{"formula": "OsTlOCl4", "case": "sheet", "xc": "HSE06 hybrid DFT", "D(E) averaged from about 0.4 eV below to about 0.4 eV above EF [states/eV per atom]": 0.352}
{"formula": "tetragonal Ba-Ag-In compound Ba2AgIn7", "sg": "P-4m2", "case": "neutral In vacancy (V_In) (site 4 of 5), 30-atom supercell", "xc": "HSE06 hybrid DFT", "remark": "doubtful: a label or description may not fit the structure that was computed", "D(E) averaged from about 0.4 eV below to about 0.4 eV above EF [states/eV per atom]": 0.368}